DFT results

| Compound | Space group | Case | Theory | Remark | Result | lab value |
|---|---|---|---|---|---|---|
| chalcopyrite CuInS2 | I-42d | Cu vacancy, in the growth that favours it most | r2SCAN with HSE06 band edges | - | formation energy E<sub>f</sub> of the defect with charge 0 for a Fermi level at the top of the valence band 0.79 eV; formation energy E<sub>f</sub> of the defect with charge -1 for a Fermi level at the top of the valence band 0.85 eV | - |
| γ-Si<sub>3</sub>N<sub>4</sub> | Fd-3m | N<sub>Si</sub>, site 8a at 0.12 0.12 0.12 | r2SCAN with HSE06 band edges | further charges may be stable | charge-state transition level (3-/2-) referenced to the VBM 4.67 eV; charge-state transition level (3-/2-) under the CBM 0.08 eV | - |
| Mg6Ge2Si | Immm | (001) surface, ending in Mg2Ge over Mg2Si | r2SCAN meta-GGA | - | calculated electronic band gap of the surface 0.43 eV | - |
| Mo<sub>2</sub>C (molybdenum carbide) | Pnnm | (010) slab, Mo-terminated, with C beneath | r2SCAN meta-GGA | - | workfunction 3.7 eV | Mo2C (phase not stated): work function = 4.74 eV |
| Y4GeSi3 | Pmm2 | (001) surface, ending in Y over Si, Si, Y, Y and Si and, on the other side, ending in Y over Ge | r2SCAN meta-GGA | - | average surface energy 1.05 J/m^2; mean surface stress (f<sub>xx</sub> + f<sub>yy</sub>)/2 (tension positive) 1.2 N/m | - |
| fcc Sm | - | (100) slab, Sm-terminated, with Sm beneath | r2SCAN meta-GGA | - | Δz of surface Sm (positive away from the slab center) -0.16 Å | - |
| Ga<sub>0.636</sub>Al<sub>0.364</sub>As | F-43m | disordered solid solution | r2SCAN meta-GGA | - | mean nearest-neighbour Ga–As distance 2.46 Å; mean nearest-neighbour Al–As distance 2.46 Å | - |
| diamond cubic Si | - | F<sub>i</sub> | HSE06 hybrid DFT | shallow levels aren't counted | highest thermodynamically stable charge state 1 e; minimum stable defect charge q -1 e | - |
| Bi<sub>2</sub>SiO<sub>5</sub> | Cmc2<sub>1</sub> | Sn<sub>Bi</sub> | HSE06 hybrid DFT | further charges may be stable | charge-state transition level (-/+) referenced to the VBM 2.25 eV; charge-state transition level (-/+) under the CBM 1.77 eV | - |
| Cd<sub>4</sub>OS<sub>3</sub> | Pmn2<sub>1</sub> | In<sub>Cd</sub>, site 2a at 0 0.82 0.45, in the growth that favours it most | r2SCAN with HSE06 band edges | - | formation energy E<sub>f</sub> of the defect with charge +1 for a Fermi level at the top of the valence band -0.96 eV; formation energy E<sub>f</sub> of the defect with charge 0 for a Fermi level at the top of the valence band 0.79 eV | - |
| ZnInPS | R3m | S<sub>P</sub> | HSE06 hybrid DFT | - | charge-state transition level (0/+) referenced to the VBM 1.68 eV; charge-state transition level (0/+) under the CBM 0.02 eV | - |
| Rb3Pr3P4S16 | P-1 | S vacancy, site 2i at 0.27 0.08 0.7 | r2SCAN+rVV10 with HSE06 band edges | further charges may be stable | emission bandwidth at room temperature for electron capture by a center of charge +1 0.59 eV | - |
| Sr6SnO8 | Fm-3m | F on O's site, site 24e at 0.21 0 0, in the growth that favours it most | r2SCAN with HSE06 band edges | - | formation energy E<sub>f</sub> of the defect with charge +1 for a Fermi level at the top of the valence band -2.44 eV; formation energy E<sub>f</sub> of the defect with charge -1 for a Fermi level at the top of the valence band 4.85 eV | - |
| polar orthorhombic HfO<sub>2</sub> | - | migration of the In interstitial, q = +3 | r2SCAN meta-GGA | r2SCAN's barrier changed by +0.53 eV from the smaller supercell to the larger, so it may not be converged in the cell's size; this method missed its lab check | migration energy E<sub>m</sub> parallel to [0 0 1] 2.17 eV | - |
| V3Si0.25Sb0.75 | Pm-3n | random alloy | r2SCAN meta-GGA | - | volume 14 Å³/atom | - |
| Ba2P7Br | P21/m | (010) surface, ending in half a plane of P over P, Ba2P3Br, P, 2 P and P, from the bulk band edges | r2SCAN+rVV10 | - | ionisation energy 4.9 eV | - |